DFT results

N on O's site with added F near the interface of amorphous SiO2 on amorphous InGaZnO4, 1.3 Å into the amorphous InGaZnO4 from interface 1 by r2SCAN (remark: one site in one model; a metastable level in HSE06; the glass itself may hold the carrier; includes a wider rearrangement of the stack; its depth differs with its charge; the same calculation in HSE06 missed its lab check) → trap energy ET − EV for the 0/-1 transition, with respect to the a-InGaZnO4 valence band 0.61 eV